Within r²SCAN, SnO2 (P42/mnm) heavily doped with Cl to 1.7×10²¹ cm⁻³ (3.12% substitution of O) (periodic array of neutral dopants, at the undoped r2SCAN lattice, site symmetry mm2) (remark: not checked against measurements; another form is close in energy, and other methods may prefer it) is found to have a mean Cl nearest-neighbour bond length of 2.388 angstrom, a shortest distance from Cl to an atom in its first coordination shell of 2.358 angstrom, a largest distance from Cl to a nearest neighbor of 2.403 angstrom, a distance of Cl from the ideal lattice position of 0.06 angstrom, an average first-nearest-neighbor (1NN) distance at the host site prior to substitution of 2.064 angstrom and an average linear lattice expansion if the cell were free to relax of 1.064 %.